First-principles data

| Crystal | Space group | System | Method | Remark | Result |
|---|---|---|---|---|---|
| As1 Ga1 | - | Ti-on-Ga substitution (TiGa), charge 0, spin 1/2, about D2d symmetry, nucleus: Ti with 4 As at 2.51 to 2.52 Å, part of the defect and with the most spin | DD-PBE0 on HSE06 geometries | transition-metal guests' couplings missed their lab check; much of the isotropic part may be the PAW potential's error; the orbital term is left out, and may be large | isotropic part of the ⁴⁷Ti hyperfine tensor 20.0 MHz |
| anatase TiO2 | I41/amd | Co on Ti's site, charge -1, spin 2, about Cs symmetry, nucleus: Ti with 6 O at 1.87 to 2.00 Å, 3.78 Å from the atom with the most spin | PBEsol on HSE06 geometries | hardly checked against measurements for such a metal | isotropic part of the ⁴⁷Ti hyperfine tensor -0.93 MHz; axial component of the ⁴⁷Ti hyperfine tensor, (A∥ − a_iso)/2 -0.30 MHz |
| Al1 N1 | - | Ti–Hf complex (TiAl–HfAl), charge -1, spin 3/2, about C1 symmetry, nucleus: Ti with 4 N at 2.07 to 2.18 Å, part of the defect and with the most spin | PBEsol on HSE06 geometries | transition-metal guests' couplings missed their lab check; the ground state is unsure; much of the isotropic part may be the PAW potential's error; the orbital term is left out, and may be large | isotropic part of the ⁴⁷Ti hyperfine tensor 1.34 MHz |
| c-In2O3 | - | Ti–N complex (TiIn–NO), charge +1, spin 1/2, on the In site with 6 O at a mean 2.19 Å, about C1 symmetry, nucleus: Ti with 5 O at 1.90 to 2.19 Å and 1 N at 2.02 Å, part of the defect, 2.02 Å from the atom with the most spin | r²SCAN on HSE06 geometries | transition-metal guests' couplings missed their lab check; this charge is never the stable one; in a test radical the isotropic part was over 25% off the all-electron value | isotropic part of the ⁴⁷Ti hyperfine tensor 7.50 MHz; axial component of the ⁴⁷Ti hyperfine tensor, (A∥ − a_iso)/2 0.14 MHz |
| beta-Ga2O3 | - | Ti–Ca complex (TiGa–CaGa), charge +1, spin 1/2, on the Ga site with 6 O at a mean 2.00 Å and the Ga site with 6 O at a mean 2.00 Å, about C1 symmetry, nucleus: Ti with 6 O at 1.81 to 2.11 Å, part of the defect, 5.12 Å from the atom with the most spin | HSE06 | transition-metal guests' couplings missed their lab check | isotropic part of the ⁴⁷Ti hyperfine tensor 0.01 MHz; axial component of the ⁴⁷Ti hyperfine tensor, (A∥ − a_iso)/2 -0.03 MHz |
| Ga1 P1 | - | Ti-on-Ga substitution (TiGa), charge 0, spin 1/2, about D2 symmetry, nucleus: Ti with 4 P at 2.42 to 2.43 Å, part of the defect and with the most spin | HSE06 | transition-metal guests' couplings missed their lab check; much of the isotropic part may be the PAW potential's error; the orbital term is left out, and may be large | isotropic part of the ⁴⁷Ti hyperfine tensor 25.2 MHz |
| monoclinic ZrO2 | - | Ti–C complex (TiZr–CO), charge +1, spin 1/2, on the O site with 3 Zr at a mean 2.09 Å, about C1 symmetry, nucleus: Ti with 1 C at 1.97 Å and 6 O at 1.98 to 2.28 Å, part of the defect, 1.97 Å from the atom with the most spin | HSE06 | transition-metal guests' couplings missed their lab check; this charge is never the stable one; much of the isotropic part may be the PAW potential's error; the orbital term is left out, and may be large | isotropic part of the ⁴⁷Ti hyperfine tensor 2.27 MHz |
| ferroelectric orthorhombic HfO2 | - | Ti–N complex (TiHf–NO), charge 0, spin 1/2, on the O site with 3 Hf at a mean 2.10 Å, about C1 symmetry, nucleus: Ti with 1 N at 1.94 Å and 6 O at 2.03 to 2.28 Å, part of the defect, 1.94 Å from the atom with the most spin | DD-PBE0 on HSE06 geometries | transition-metal guests' couplings missed their lab check; this charge is never the stable one; the electron may be partly the host's own | isotropic part of the ⁴⁷Ti hyperfine tensor 4.42 MHz; axial component of the ⁴⁷Ti hyperfine tensor, (A∥ − a_iso)/2 0.37 MHz |